formula  case  theory  remark  intrinsic activation barrier (referenced to the adsorbed reactants) [eV]  transition state energy E_TS referenced to the free reactants [eV]  reverse activation energy relative to the adsorbed products [eV]
α-cristobalite SiO₂(101) with a surface Si-CH₃ density of 4.9 nm⁻²  etch step (*O)3Si(CH3) + HF(g) + HF(g) → (*O)3SiF + CH4(g) + HF(g) (HF replacing CH3, with a second HF as the proton's relay), A_cell = 1.63 nm²  RPBE//r2SCAN+rVV10  r2SCAN+rVV10 missed its lab check on barriers  2.41  2.00  3.71